First-principles data

| Compound | Symmetry | Functional | Result |
|---|---|---|---|
| In₃Li | P6₃/mmc | r2SCAN meta-GGA | E_form -0.18 eV per atom |
| Ba₂O₆TeTi | R3m | r2SCAN meta-GGA | E_form -2.65 eV per atom |
| As₄Na₃Pd₄ | Pmmm | r2SCAN meta-GGA | net spin moment 0.00 Bohr magnetons per atom |
| ClO₃TiY | P4/nmm | r2SCAN meta-GGA | ρ 4.36 g/cm^3; decomposition energy ΔEd (compound minus competing phases) 208 meV atom⁻¹; atomization energy per atom 6.30 eV per atom |
| Ba₂HfO₆Sb | R3m | r2SCAN with independent particles and HSE06's gap, at 589 nm | double refraction at 589 nm (if that is longer than the direct-gap wavelength) 0.044; index of refraction at λ = 589 nm (if hν is below the direct bandgap) 2.20 |
| CaAlCH | R-3m | r2SCAN meta-GGA | net spin moment 0.00 Bohr magnetons per atom |
| Ba₂HfO₄ | I4/mmm | r2SCAN, averaged at 300 K | avg. mh* 1.81 m₀ |
| F₄K₂OTe | Cmcm | r2SCAN meta-GGA | E_form -2.44 eV per atom |